Calculations on In on Al's site near the interface of amorphous Al2O3 on amorphous InGaZnO4 (0.2 Å into the amorphous InGaZnO4 from interface 1, at a site bonded to 5 O) with HISS (remark: one site in one model; the same calculation in HSE06 missed its lab check) yield a Hubbard U of the defect level, U_eff, with q = +1 as the middle charge state of -1.06 eV.
Calculations on an O vacancy near the interface of amorphous SiO2 on amorphous InGaZnO4 (model 2) (6.6 Å into the amorphous InGaZnO4 from interface 1, at a site bonded to 3 Ga + 1 In) with DFT (r2SCAN) (remark: one site in one model; a nearby site is lower; a lower state of another sort isn't counted; a lower structure may be missing; the same calculation in HSE06 missed its lab check) yield a Hubbard U of the defect level, U_eff, with q = +1 as the middle charge state of -0.54 eV.
With HISS, we obtain for a-In-Ga-O (In:Ga = 3:1) containing an O_i defect (peroxide site, bond lengths at q = 0: O–In 2.20 and 2.24 Å on one end, O–Ga 1.89 Å and O–In 2.14 Å on the other) (remark: a learned potential made the glass; not checked against measurements, and a related check on crystals missed; a single hole may be bound too weakly; one site in one model) a U_eff of -0.54 eV.
With hybrid DFT (HSE06), we obtain for an interstitial O2 molecule in amorphous In-Ga-Zn oxide (In:Ga:Zn = 2:3:1) (at a site beside a void where it rests at charge 0 as a triplet O2 molecule, with O bonded to In at 2.53 Å, and O bonded to no metal) (remark: a learned potential made the glass; not checked against measurements, and a related check on crystals missed; one site in one model) a U_eff of 0.31 eV.
Calculations on the molecular O2 interstitial defect in amorphous InGaO (In/Ga = 1/1) (cavity-adjacent position occupied in the 0 charge state by spin-triplet O2, both O atoms uncoordinated by metal) with DFT (r2SCAN) (remark: a learned potential made the glass; not checked against measurements, and a related check on crystals missed; one site in one model; includes a lasting rearrangement of the glass) yield a U_eff of -0.74 eV.
Calculations on amorphous indium gallium zinc oxide (In:Ga:Zn = 2:1:1 in atomic ratio) with interstitial oxygen (at a site where it rests at charge 0 as a peroxide ion, with O bonded to In at 2.25 Å, In at 2.38 Å, In at 2.43 Å, and O bonded to In at 2.27 Å, Ga at 2.34 Å, In at 2.47 Å) with DFT (r2SCAN) (remark: a learned potential made the glass; not checked against measurements, and a related check on crystals missed; a single hole may be bound too weakly; one site in one model; includes a lasting rearrangement of the glass) yield a U_eff of -0.34 eV.
Calculations on interstitial H near the interface of pseudomorphic Ge on Si(001) (2.7 Å into the Si from interface 1, bonded to 1 Ge + 1 Si at charge +1, bonded to 1 Si at charge -1) with hybrid DFT (HSE06) (remark: one site in one model; its depth differs with its charge; this method missed its lab check) yield a Hubbard U of the defect level, U_eff, with q = 0 as the middle charge state of -0.57 eV.
With HSE06 (relaxed in HSE06), we obtain for interstitial O in amorphous In2O3 (at a site where it rests at charge 0 as a peroxide ion, with O bonded to In at 2.13 Å, In at 2.21 Å, and O bonded to In at 2.18 Å, In at 2.28 Å) (remark: a learned potential made the glass; not checked against measurements, and a related check on crystals missed; one site in one model) a U_eff of -0.91 eV.
With HISS, we obtain for nitrogen incorporated in place of oxygen in an amorphous oxide of In, Ga and Zn in the atomic ratio 10:1:1 (O site with Ga–O = 1.87 Å and In–O = 2.19, 2.31 Å before defect formation) (remark: a learned potential made the glass; not checked against measurements, and a related check on crystals missed; a single hole may be bound too weakly; one site in one model) a U_eff of 0.93 eV.
Calculations on the peroxide state of self-trapped holes (charge +2) in amorphous In-Ga oxide with cation ratio In:Ga = 1:5 (on atoms within a few Å of an O site at the top of the valence band, originally bonded to Ga at 1.77 Å, Ga at 1.81 Å) with hybrid DFT (HSE06) (remark: a learned potential made the glass; not checked against measurements, and a related check on crystals missed; a single hole may be bound too weakly; one site in one model) yield a U_eff of -0.43 eV.
Calculations on amorphous InGaZnO4 containing one interstitial O2 molecule (next to a cavity, relaxed structure at charge 0: triplet O2 bound to In through one O at 2.63 Å, second O not metal-bound) with hybrid DFT (HSE06) (remark: a learned potential made the glass; not checked against measurements, and a related check on crystals missed; one site in one model) yield a U_eff of -0.29 eV.
Calculations on an oxygen vacancy near the a-Al2O3/β-Ga2O3(-201) interface (3-coordinated site (all Al) in amorphous Al2O3, 1.0 Å away from interface 2) with TASK (remark: one site in one model; a lower structure may be missing; the same calculation in HSE06 missed its lab check) yield a Hubbard U of the defect level, U_eff, with q = +1 as the middle charge state of -0.89 eV.